P-type conduction in α-Al₂O₃ was studied in r2SCAN + SOC, where its peak relaxation-time-normalized power factor at 300 K equals 25 ×10¹⁰ W/(m K² s), its peak relaxation-time-normalized power factor at 600 K equals 48 ×10¹⁰ W/(m K² s) and its peak relaxation-time-normalized power factor at 900 K equals 61 ×10¹⁰ W/(m K² s). Within HSE06 + SOC, p-type conduction in β-HfNCl is found to have a peak relaxation-time-normalized power factor at 300 K of 4.0 ×10¹⁰ W/(m K² s), a peak relaxation-time-normalized power factor at 600 K of 9.5 ×10¹⁰ W/(m K² s) and a peak relaxation-time-normalized power factor at 900 K of 16 ×10¹⁰ W/(m K² s). Within r2SCAN, cubic AgInCr₄Se₈ in F-43m, cubic (600 K) is found to have a phonon frequency below which 50% of the heat is carried of 32 cm^-1 and a phonon frequency below which 90% of the heat is carried of 99 cm^-1. rhombohedral MnPtF₆ in R-3, rhombohedral (300 K) was studied in r2SCAN+U, where its median heat-carrier MFP equals 22 nm, its median phonon group velocity (heat-carrying modes) equals 2.6 km s⁻¹ and its median lifetime of heat-carrying phonons equals 8.3 ps. Within r2SCAN, orthorhombic CuPtRhS₄ in Imma, orthorhombic (300 K) is found to have a phonon thermal conductivity in the a direction inside one 100 nm grain of 7.4 W/m·K, a κ_L along b in a single 100 nm grain of 8.9 W/m·K and a c-axis κ_ph within one 100 nm crystallite of 6.7 W/m·K. Within r2SCAN+U, cubic perovskite RbUO₃ is found to have a lattice vibrational free energy at 50 K of 45 meV/atom, a lattice vibrational free energy at 100 K of 42 meV/atom, a lattice vibrational free energy at 200 K of 28 meV/atom, a lattice vibrational free energy at 298 K of 4 meV/atom, a lattice vibrational free energy at 600 K of -110 meV/atom and a lattice vibrational free energy at 1000 K of -318 meV/atom. Zr2SeS3 in Pmn21 was studied in HSE06 + SOC, where its undoped electrical conductivity over relaxation time along the a axis at 900 K equals 0.0023 ×10¹⁸ per Ω m s, its intrinsic σ/τ along b at 900 K equals 0.0020 ×10¹⁸ per Ω m s and its σ_cc/τ at zero doping and T = 900 K equals 0.00089 ×10¹⁸ per Ω m s. P-type conduction in monoclinic CuAuSe₄ in P2₁/m, monoclinic was studied in HSE06 + SOC, where its (S²σ/τ)_max at T = 600 K subject to abs(S) ≥ 100 μV/K equals 15 ×10¹⁰ W/(m K² s). Within r2SCAN+rVV10 and r2SCAN, orthorhombic BaTeS₃ in Pna2₁, orthorhombic (remark: signs depend on the cell's orientation) is found to have a piezoelectric stress constant (e15) of -0.25 C m⁻², a piezoelectric stress constant (e24) of -0.21 C m⁻², a piezoelectric stress constant (e31) of -0.06 C m⁻², a piezoelectric stress constant (e32) of -0.09 C m⁻² and a piezoelectric stress constant (e33) of -0.26 C m⁻². rhombohedral Mg₃Ga₂Se₆ in R3, rhombohedral was studied in r2SCAN and r2SCAN+rVV10 (remark: signs depend on the cell's orientation), where its electronic contribution to the Pockels coefficient r11 equals -2.16 pm/V, its electronic contribution to the Pockels coefficient r33 equals -2.11 pm/V, its electronic contribution to the Pockels coefficient r51 equals 0.55 pm/V, its electronic contribution to the Pockels coefficient r13 equals 0.55 pm/V, its electronic contribution to the Pockels coefficient r41 equals 0.00 pm/V and its electronic contribution to the Pockels coefficient r22 equals 0.00 pm/V. Within r2SCAN+U, rhombohedral CaMn(BO₃)₂ in R-3, rhombohedral (300 K) is found to have a phonon thermal conductivity in the a direction inside one 100 nm grain of 11 W/m·K, a κ_L along b in a single 100 nm grain of 11 W/m·K and a c-axis κ_ph within one 100 nm crystallite of 4.9 W/m·K. Holes in La2GeI2 in R-3m was studied in r2SCAN + SOC (remark: The undoped crystal's own electrons and holes change the coefficient by 10 μV/K or more up to 10¹⁹ per cm³ at 600 K and up to 10²⁰ at 900 K, and the second set's often at heavier doping and lower temperature too. Those values, of which some even have their sign reversed, hang on the gap, and on giving electrons and holes the same relaxation time. r2SCAN usually makes a gap too narrow. HSE06 gives these bands a gap of 0.60 eV), where its peak relaxation-time-normalized power factor at 300 K equals 34 ×10¹⁰ W/(m K² s), its peak relaxation-time-normalized power factor at 600 K equals 48 ×10¹⁰ W/(m K² s) and its peak relaxation-time-normalized power factor at 900 K equals 49 ×10¹⁰ W/(m K² s). Negative charge carriers (e⁻) in monoclinic MgBe₂Se₃ in Cc, monoclinic was studied in HSE06 + SOC, where its thermopower S with 1e+18 carriers/cm³ at 300 K equals -371 μV/K, its thermopower S with 1e+19 carriers/cm³ at 300 K equals -184 μV/K and its thermopower S with 1e+20 carriers/cm³ at 300 K equals -68 μV/K. hexagonal Gd₂O₂S in P-3m1, trigonal was studied in r2SCAN, where its average phonon frequency of the Gd atoms equals 137 cm^-1, its average phonon frequency of the O atoms equals 398 cm^-1 and its average phonon frequency of the S atoms equals 236 cm^-1. tetragonal KAuSe₂ in P4/mbm, tetragonal (600 K) was studied in r2SCAN+rVV10, where its size of cubic forces relative to harmonic forces in per cent for classical thermal motion equals 29, its percentage of the inverse lifetime of heat-carrying phonons due to four-phonon collisions equals 22 and its percentage contribution of tunneling to thermal conductivity equals 7. tetragonal SrO₂ in I4/mmm, tetragonal was studied in r2SCAN, where its average phonon frequency of the Sr atoms equals 138 cm^-1 and its average phonon frequency of the O atoms equals 323 cm^-1.